Formula  Symmetry  Case  Method  Result
Cu  Fm-3m  solute Al on the (111) surface, unreconstructed, with the A step (close-packed, with a square microfacet), on the vicinal (557) surface with terraces 12.4 Å wide, one Al per 7.6 Å of step, with Al in place of a top-layer Cu atom at the step's foot  DFT-PBEsol  vertical distance above the unrelaxed step edge -1.93 Å; lateral offset from the unrelaxed step edge toward the lower terrace 1.53 Å; closest Al-Cu contact 2.50 Å
Ru  P6₃/mmc, No. 194  Cu impurity on the (0001) surface, unreconstructed stepped (011̄9) surface, terraces averaging 10.5 Å in width between alternating A- and B-type steps, substitutional Cu on a first-layer Ru site at the bottom of the A-type step (close-packed, square microfacet), 1 Cu per 8.1 Å of step length  DFT-PBEsol  vertical distance above the unrelaxed step edge -2.06 Å; lateral offset from the unrelaxed step edge toward the lower terrace 1.59 Å; closest Cu-Ru contact 2.64 Å